DFT results

At the r2SCAN level, In2AsSe (P4/mmm) shows a centroid of the occupied As 4p PDOS (E_F = 0) of -2.88 eV, a Se 4p electron count per atom (filled states) of 4.5 and a centroid of the occupied Se 4p PDOS (E_F = 0) of -3.83 eV.
At the r2SCAN+U+rVV10 level, TlV2Cl6 (C2/m) shows a centroid of the occupied Cl 3p PDOS (E_F = 0) of -3.75 eV.
According to r2SCAN+rVV10, Cu3SbTe4 (I-42m) has a centroid of the occupied Te 5s PDOS (E_F = 0) of -11.83 eV, a Te 5p electron count per atom (filled states) of 4.5 and a centroid of the occupied Te 5p PDOS (E_F = 0) of -3.44 eV.
At the r2SCAN level, AgCu2AlSe4 (I-42m) shows a centroid of the occupied Se 4p PDOS (E_F = 0) of -3.09 eV.
At the r2SCAN+rVV10 level, NaCl-type plutonium bismuthide shows a centroid of the occupied Bi 6p PDOS (E_F = 0) of -2.01 eV.
At the r2SCAN level, Ag2AsS3 (Imm2) shows a centroid of the occupied S 3p PDOS (E_F = 0) of -3.16 eV.
At the r2SCAN level, Y6P5Te (C2/m) shows a centroid of the occupied Te 5p PDOS (E_F = 0) of -3.97 eV.
At the r2SCAN+U level, Ag3PuI2Cl6 (C2/m) shows a centroid of the occupied I 5p PDOS (E_F = 0) of -1.67 eV, a Cl 3p electron count per atom (filled states) of 5.4 and a centroid of the occupied Cl 3p PDOS (E_F = 0) of -2.85 eV.
At the r2SCAN level, YMn2BC (Cm) shows a centroid of the occupied C 2p PDOS (E_F = 0) of -3.14 eV.
According to r2SCAN, Y2V4Ga3C3 (C2/c) has a centroid of the occupied Ga 4p PDOS (E_F = 0) of -3.19 eV, a C 2p electron count per atom (filled states) of 3.2 and a centroid of the occupied C 2p PDOS (E_F = 0) of -3.86 eV.
According to r2SCAN+rVV10, NiTeSe4 (C2/m) has a centroid of the occupied Se 4p PDOS (E_F = 0) of -3.32 eV.
At the r2SCAN+rVV10 level, Cs5Sb2Br12 (C2/m) shows a centroid of the occupied Br 4p PDOS (E_F = 0) of -2.11 eV.